r2SCAN run on alpha-Al2O3, La_{Al} center, charge 0, atom: Al with 6 O at 1.89 to 1.94 Å, 3.1 Å from the defect finished: ground-state Bader charge of Al = 2.51 e, Bader charge difference Δq of Al (defective minus pristine crystal) = 0.00 e
r2SCAN run on AlN, nearest-neighbor Zn_{Al}–V_{N} pair, in the q = 0 charge state (remark: the vacancy's electrons may be shared out unevenly) finished: average Bader charge of 2 Al atoms 3.3 Å from the defect center = 2.41 e, average Bader charge of 2 N atoms 3.6 Å from the defect center = -2.42 e, Bader partial charge q on one nitrogen atom lying 3.9 Å from the defect center = -2.41 e